crystal & space group & system & theory & remark & result \\
\hline
intermetallic NaLi$_2$AcBi$_2$ & P-3m1 & - & r2SCAN+rVV10 & without LO-TO splitting & maximum zone-center phonon frequency (no LO-TO splitting) 319 1/cm \\
Zn2SeS & P3m1 & - & r2SCAN & - & powder SHG coefficient 8.04 pm/V; maximum SHG coefficient d for parallel pump and harmonic polarizations 17.2 pm/V; Miller δ 0.071 pm/V \\
HfTiS4 & P2/m & - & r2SCAN with spin–orbit coupling & The undoped crystal's own electrons and holes change the coefficient by 10 μV/K or more up to 10¹⁹ per cm³ at 600 K and up to 10¹⁹ at 900 K, and the second set's often at heavier doping and lower temperature too. Those values hang on the gap, and on giving electrons and holes the same relaxation time. r2SCAN usually makes a gap too narrow. HSE06 gives these bands a gap of 1.08 eV & relaxation-time-normalized electrical conductivity of the undoped crystal at 300 K 0.00012 ×10¹⁸ per Ω m s; relaxation-time-normalized electrical conductivity of the undoped crystal at 600 K 0.071 ×10¹⁸ per Ω m s; relaxation-time-normalized electrical conductivity of the undoped crystal at 900 K 0.77 ×10¹⁸ per Ω m s \\
SrBiF7 & P21/m & - & r2SCAN & - & phonon contribution to the Helmholtz free energy (T = 50 K) 48 meV atom⁻¹; phonon contribution to the Helmholtz free energy (T = 100 K) 45 meV atom⁻¹; phonon contribution to the Helmholtz free energy (T = 200 K) 30 meV atom⁻¹; phonon contribution to the Helmholtz free energy (T = 298 K) 7 meV atom⁻¹; phonon contribution to the Helmholtz free energy (T = 600 K) -105 meV atom⁻¹; phonon contribution to the Helmholtz free energy (T = 1000 K) -310 meV atom⁻¹ \\
AgZn$_3$GaS$_5$ (silver zinc gallium sulfide) & P1 & - & r2SCAN & - & maximum e$_{33}$ over all directions 0.19 C/m²; longitudinal d$_{max}$ 2.4 pC/N; largest shear piezoelectric modulus d 4.7 pC/N; hydrostatic charge coefficient d$_h$ (absolute value) 0.7 pC/N; maximum longitudinal g coefficient 30.8 mV m/N; largest squared electromechanical coupling coefficient for thickness vibration 0.3 % \\
C$_{12}$H$_2$AgBr$_2$N$_4$ & P-1 & holes & r2SCAN with spin–orbit coupling & The undoped crystal's own electrons and holes change the coefficient by 10 μV/K or more up to 10¹⁸ per cm³ at 300 K, up to 10²⁰ at 600 K and up to 10²⁰ at 900 K, and the second set's often at heavier doping and lower temperature too. Those values hang on the gap, and on giving electrons and holes the same relaxation time. r2SCAN usually makes a gap too narrow. HSE06 gives these bands a gap of 0.55 eV & absolute Seebeck coefficient S(T = 900 K) at doping level N = 1e+18 cm⁻³ 64 μV K⁻¹; absolute Seebeck coefficient S(T = 900 K) at doping level N = 1e+19 cm⁻³ 73 μV K⁻¹; absolute Seebeck coefficient S(T = 900 K) at doping level N = 1e+20 cm⁻³ 138 μV K⁻¹; absolute Seebeck coefficient S(T = 900 K) at doping level N = 1e+21 cm⁻³ 90 μV K⁻¹ \\
Sr$_3$GeO$_5$ & I4cm & - & r2SCAN & - & maximum e$_{33}$ over all directions 2.09 C/m²; longitudinal d$_{max}$ 17.8 pC/N; largest shear piezoelectric modulus d 15.3 pC/N; hydrostatic charge coefficient d$_h$ (absolute value) 11.9 pC/N; maximum longitudinal g coefficient 64.0 mV m/N; largest squared electromechanical coupling coefficient for thickness vibration 11.6 % \\
BaPr$_2$NiO$_5$ (barium praseodymium nickel oxide) & Immm & - & r2SCAN+U & 4f levels left out & energy above hull (E$_{hull}$) 0.0 meV atom⁻¹; density 6.79 g/cm3; total magnetization excluding 4f moments 0.00 μB per formula unit \\
BaMg2F6 & P4/mmm & - & r2SCAN & - & Ba root mean square displacement (1D RMSD) at 0 K 0.035 Å; Mg root mean square displacement (1D RMSD) at 0 K 0.052 Å; F root mean square displacement (1D RMSD) at 0 K 0.065 Å \\
monocalcium gallate & Pna2$_1$ & holes & r2SCAN with spin–orbit coupling & The holes are so heavy that they may hop rather than move in bands, which the calculation assumes & absolute Seebeck coefficient S(T = 300 K) at doping level N = 1e+18 cm⁻³ 762 μV K⁻¹; absolute Seebeck coefficient S(T = 300 K) at doping level N = 1e+19 cm⁻³ 564 μV K⁻¹; absolute Seebeck coefficient S(T = 300 K) at doping level N = 1e+20 cm⁻³ 366 μV K⁻¹; absolute Seebeck coefficient S(T = 300 K) at doping level N = 1e+21 cm⁻³ 167 μV K⁻¹ \\
monoclinic nickel diphosphide & C2/c & - & r2SCAN with spin–orbit coupling & The undoped crystal's own electrons and holes change the coefficient by 10 μV/K or more up to 10¹⁹ per cm³ at 600 K and up to 10²⁰ at 900 K, and the second set's often at heavier doping and lower temperature too. Those values, of which some even have their sign reversed, hang on the gap, and on giving electrons and holes the same relaxation time. r2SCAN usually makes a gap too narrow & intrinsic Seebeck coefficient along the direction of highest electrical conductivity at 300 K -322 μV K⁻¹; intrinsic Seebeck coefficient along the direction of highest electrical conductivity at 600 K -219 μV K⁻¹; intrinsic Seebeck coefficient along the direction of highest electrical conductivity at 900 K -165 μV K⁻¹; thermopower S at 300 K (undoped, direction of second-highest electrical conductivity) -456 μV K⁻¹; thermopower S at 600 K (undoped, direction of second-highest electrical conductivity) -237 μV K⁻¹; thermopower S at 900 K (undoped, direction of second-highest electrical conductivity) -203 μV K⁻¹ \\
Sr4Zr4O11 & Pm & - & r2SCAN & - & root mean square displacement (RMSD) of O along the crystallographic a axis at 298 K 0.090 Å; rms displacement u$_{rms}$ of O along [010] at T = 298 K 0.103 Å; u$_{rms}$ of O along c at 298 K 0.095 Å \\
Cu$_4$HfS$_4$ (copper hafnium sulfide) & I-42m & absolute temperature 300 K & r2SCAN & - & a-axis lattice thermal conductivity 1.5 W m⁻¹ K⁻¹; lattice thermal conductivity κ$_l$ in the b direction 1.5 W m⁻¹ K⁻¹; lattice thermal conductivity κ$_l$ in the c direction 1.1 W m⁻¹ K⁻¹ \\
Mn$_2$(HPO$_3$)F$_2$ & Pnma & - & r2SCAN+U and HSE06 & - & highest LO frequency of the IR-active modes 2547 1/cm \\
CsIO3 & R3m & holes & HSE06 with spin–orbit coupling & - & absolute Seebeck coefficient S(T = 300 K) at doping level N = 1e+18 cm⁻³ 502 μV K⁻¹; absolute Seebeck coefficient S(T = 300 K) at doping level N = 1e+19 cm⁻³ 306 μV K⁻¹; absolute Seebeck coefficient S(T = 300 K) at doping level N = 1e+20 cm⁻³ 128 μV K⁻¹; absolute Seebeck coefficient S(T = 300 K) at doping level N = 1e+21 cm⁻³ 36 μV K⁻¹ \\
InNbO4 & P2/c & - & r2SCAN & - & coefficient of thermal expansion (CTE) in the a direction at 300 K 5.3 ppm/K; α$_b$ (300 K) 3.7 ppm/K; α$_c$(300 K) 4.3 ppm/K \\
intermetallic LaPd$_2$Ga$_3$ & P6/mmm & - & r2SCAN & - & energy of the highest-frequency phonon mode 31 meV \\
Cu$_2$Al$_2$Se$_3$S & C2 & absolute temperature 600 K & r2SCAN & - & phonon frequency at 50% of cumulative κ$_{lat}$ (grain size 100 nm) 43 1/cm; phonon frequency at 90% of cumulative κ$_{lat}$ (grain size 100 nm) 98 1/cm \\
molybdic anhydride & Pc & conduction electrons & r2SCAN with spin–orbit coupling & - & highest power factor normalised by the relaxation time at 300 K 7.7 ×10¹⁰ W/(m K² s); highest power factor normalised by the relaxation time at 600 K 14 ×10¹⁰ W/(m K² s); highest power factor normalised by the relaxation time at 900 K 19 ×10¹⁰ W/(m K² s) \\
La$_3$Mo$_2$O$_{10}$ (lanthanum molybdenum oxide) & P1 & - & r2SCAN+U and HSE06 & signs depend on the cell's orientation & e$_{21}$ 0.28 C/m²; e$_{22}$ 0.76 C/m²; e$_{23}$ 0.20 C/m²; e$_{24}$ -0.02 C/m²; e$_{25}$ 0.01 C/m²; e$_{26}$ 0.46 C/m² \\
NaY(PO$_4$)F & C2/m & - & r2SCAN & - & highest lattice vibrational frequency 1177 1/cm; ω$_{LO}$,max at Γ 1177 1/cm; centroid of the phonon DOS 409 1/cm; Debye temperature θ$_D$ from the average phonon frequency 785 K; largest phonon band gap 344 1/cm; vibrational energy at 0 K 76.1 meV atom⁻¹ \\
Ag$_2$GeS$_3$ & Imm2 & conduction electrons & HSE06 with spin–orbit coupling & - & (PF/τ)_max (300 K, abs(S) ≥ 100 μV/K) 1.9 ×10¹⁰ W/(m K² s); (PF/τ)_max (600 K, abs(S) ≥ 100 μV/K) 23 ×10¹⁰ W/(m K² s) \\
RbSb$_2$ (rubidium antimonide) & C2/m & conduction electrons & r2SCAN with spin–orbit coupling & The undoped crystal's own electrons and holes change the coefficient by 10 μV/K or more up to 10¹⁸ per cm³ at 600 K and up to 10¹⁹ at 900 K, and the second set's often at heavier doping and lower temperature too. Those values hang on the gap, and on giving electrons and holes the same relaxation time. r2SCAN usually makes a gap too narrow. HSE06 gives these bands a gap of 0.83 eV & highest power factor normalised by the relaxation time at 300 K 14 ×10¹⁰ W/(m K² s); highest power factor normalised by the relaxation time at 600 K 41 ×10¹⁰ W/(m K² s); highest power factor normalised by the relaxation time at 900 K 63 ×10¹⁰ W/(m K² s) \\
B2 RuAl & Pm-3m & at 600 K & r2SCAN & - & size of cubic forces relative to harmonic forces in per cent for classical thermal motion 20; percentage contribution of four-phonon processes to the scattering of heat-carrying phonons 18; percentage contribution of tunneling to thermal conductivity 1 \\
Zr3N4 & Fd-3m & - & r2SCAN & - & averaged LO-phonon energy E$_{LO}$ 74 meV \\
Lu$_3$Y$_{13}$O$_{24}$ (lutetium yttrium oxide) & P1 & - & r2SCAN & signs depend on the cell's orientation & e$_{31}$ 0.01 C/m²; e$_{32}$ 0.01 C/m²; e$_{33}$ 0.02 C/m²; e$_{34}$ 0.00 C/m²; e$_{35}$ 0.00 C/m²; e$_{36}$ 0.01 C/m² \\
BaAu2O4 & I41/a & at 600 K & r2SCAN & - & lattice thermal conductivity κ$_L$ 5.5 W m⁻¹ K⁻¹; k$_L$ (no isotope scattering) 5.5 W m⁻¹ K⁻¹; κ$_{ph}$ with boundary scattering for 100 nm grains 3.8 W m⁻¹ K⁻¹; phonon thermal diffusivity 2.2 mm²/s; isochoric volumetric heat capacity 2.53 MJ/(m³ K); heat-capacity-weighted anharmonic linewidth-to-frequency ratio in percent 3.4 \\
Ba$_3$Fe$_2$TiO$_9$ (barium iron titanium oxide) & P6$_3$mc & - & r2SCAN+U & - & Ba root mean square displacement (1D RMSD) at 0 K 0.035 Å; Fe root mean square displacement (1D RMSD) at 0 K 0.038 Å; Ti root mean square displacement (1D RMSD) at 0 K 0.037 Å; O root mean square displacement (1D RMSD) at 0 K 0.058 Å \\
Ag2Bi2O2SeS & P4mm & electrons & r2SCAN with spin–orbit coupling & The undoped crystal's own electrons and holes change the coefficient by 10 μV/K or more up to 10¹⁸ per cm³ at 600 K and up to 10¹⁹ at 900 K, and the second set's often at heavier doping and lower temperature too. Those values hang on the gap, and on giving electrons and holes the same relaxation time. r2SCAN usually makes a gap too narrow. HSE06 gives these bands a gap of 0.92 eV & absolute Seebeck coefficient S(T = 900 K) at doping level N = 1e+18 cm⁻³ -198 μV K⁻¹; absolute Seebeck coefficient S(T = 900 K) at doping level N = 1e+19 cm⁻³ -274 μV K⁻¹; absolute Seebeck coefficient S(T = 900 K) at doping level N = 1e+20 cm⁻³ -144 μV K⁻¹ \\
Sm$_4$N$_2$S$_3$ & C2/m & - & r2SCAN & - & Sm root mean square displacement (1D RMSD) at 0 K 0.033 Å; N root mean square displacement (1D RMSD) at 0 K 0.055 Å; S root mean square displacement (1D RMSD) at 0 K 0.052 Å \\
GaTiVO$_6$ (gallium titanium vanadium oxide) & P4$_2$nm & - & r2SCAN & has imaginary modes & frequency of the most unstable phonon mode -219 1/cm; highest lattice vibrational frequency 826 1/cm \\
intermetallic HfAuIn & F-43m & - & r2SCAN & without LO-TO splitting & maximum zone-center phonon frequency (no LO-TO splitting) 161 1/cm \\